compound  functional  remark  result
a single Co adatom on Cu(111) with a quarter monolayer of N  PBEsol  not checked against measurements; a lower route may have been missed; the adatom is metastable, as it's lower once it enters or rearranges the surface; it may sink or react before it hops; functionals disagree on its spin; the added element's arrangement is assumed  hopping barrier along the easiest diffusion direction 0.966 eV
isolated Cl adatom on Ir(100)  PBEsol  the same calculation in r2SCAN+rVV10 missed its lab check on barriers  hopping barrier along the easiest diffusion direction 0.157 eV
isolated Bi adatom on Ru(10-10)  r²SCAN+rVV10  this method missed its lab check on barriers; the slab's magnetism may be an artefact  hopping barrier along the easiest diffusion direction 0.340 eV; ΔE_hop, second easiest direction 1.135 eV